Simulation summary

crystal, symmetry, case, functional, remark, result
NaPbCoH6, F-43m, -, TASK, -, electron effective mass 0.68 electron masses
K4Ta3NbO12, Im-3m, -1% (111) biaxial strain, hybrid DFT (HSE06), -, volume 12.5 Å³ per atom
Al3GaO4, C2, "+2% biaxial strain in the (001) plane, other dimensions held", hybrid DFT (HSE06), -, mean distance to the nearest neighbour 1.900 Å; shortest distance from Al to its first shell of neighbours 1.858 Å; longest distance from Al to its first shell of neighbours 2.040 Å
Cd6MgZnS6Se2, Fmm2, +1.2% (010) biaxial strain, AK13, -, theoretical smallest direct gap 2.631 eV
C18H19I2FeN6O3S2, Cc, -, rVV10, "doubtful: the run may have ended in a false, metastable or unconverged electronic or spin state", magnetic moment 0.10 μB per atom
Tl2TeO4, I4/mmm, -, HSE12, -, theoretical smallest direct gap 3.057 eV; hole mass (harmonic mean over directions) 0.746 m_e
TiAgGa, P63/mmc, -, DFT (r2SCAN), -, elastic constant C33 173.1 GPa; elastic constant C44 47.07 GPa; Poisson's ratio (Hill average) 0.303; longitudinal speed of sound in a polycrystal 5.083 km/s; transverse speed of sound in a polycrystal 2.703 km/s; elastic Debye temperature 354.5 K
C7H6N4Se3, P-1, -, rVV10, without LO-TO splitting, highest zone-center phonon 3086 cm⁻¹